Simulation summary

DFT-PBEsol run on W6Mo [C2/m], (110) surface plane, 4.3 Å thick film finished: average nearest-neighbour interatomic distance = 2.493 Å, film thickness (nucleus to nucleus) = 3.087 Å, minimum nearest-neighbour distance = 2.462 Å
DFT-PBEsol run on Cd5SeTe4 [R3m], (11-20) surface, 4.5 Å film finished: average nearest-neighbour interatomic distance = 2.693 Å, film thickness (nucleus to nucleus) = 2.903 Å, minimum nearest-neighbour distance = 2.570 Å
DFT-PBEsol run on In2SbBi [P21/m], (010) surface plane, 7.2 Å thick film finished: average nearest-neighbour interatomic distance = 3.092 Å, film thickness (nucleus to nucleus) = 4.835 Å, minimum nearest-neighbour distance = 2.993 Å
DFT-PBE run on Al5P4As [I-4], (100) surface, 8.8 Å film finished: average nearest-neighbour interatomic distance = 2.367 Å, film thickness (nucleus to nucleus) = 8.028 Å, minimum nearest-neighbour distance = 2.319 Å